Calculated properties

r²SCAN on HSE06 geometries predicts that Ge on Al's site next to interstitial N in wurtzite AlN (P63mc) (charge -1, spin 1/2, about Cs symmetry, nucleus: N with 3 Al at 1.83 to 1.91 Å and 1 Ge at 2.03 Å, 2.03 Å from the atom with the most spin) (remark: this charge is never the stable one; in a test radical the isotropic part was over 25% off the all-electron value) has an a_iso(¹⁴N) of 44.3 MHz and a nitrogen-14 anisotropic hyperfine parameter (A∥ − a)/2 of 7.35 MHz.
r²SCAN on HSE06 geometries predicts that N on O's site next to Zn on In's site in bixbyite In2O3 (Ia-3) (charge +3, spin 1/2, on the In site with 6 O at a mean 2.19 Å, about C1 symmetry, nucleus: N with 2 O at 1.33 Å and 1 Zn at 1.93 Å, part of the defect and with the most spin) (remark: in a test radical the isotropic part was over 25% off the all-electron value) has an a_iso(¹⁴N) of 56.4 MHz and a nitrogen-14 anisotropic hyperfine parameter (A∥ − a)/2 of 36.3 MHz.